[PBEsol] GaHf2C in R-3m, (11-20) face, 4.9 Å thick film: surface energy = 2.58 J/m²
[PBEsol] CuPtLa3 in C2/m, (010) face, 6.1 Å thick film: surface energy = 1.12 J/m²
[MACE-MPA-0 (machine-learned potential)] Co2Cr in Cmcm, (010) face, 12.8 Å thick film: surface energy = 2.69 J/m²
[HISS] Bi4Sc5Te in I4/m, (110) face, 13.2 Å thick film (remark: doubtful: it includes the strain energy of another functional's geometry): surface energy = 0.81 J/m²